Calculated properties

With r²SCAN, we obtain for the (0 0 1) face of strontium magnesium silicide SrMgSi₂ (space group Pnma) (Mg-terminated, with Si beneath) a work function of 3.58 eV.
With r²SCAN, we obtain for the (1 0 0) face of lanthanum tin oxide LaSnO (space group P4/nmm) (LaSnO-terminated, with LaSnO beneath) a work function of 2.67 eV.